Simulation summary

* tetragonal cesium rhenium oxide (Cs3ReO4) (space group I-42m, tetragonal): r2SCAN volume 24.1 Å³/atom
* monoclinic MgZn3SeSTe2 (space group Cm, monoclinic): HSE06 volume 25.9 Å³/atom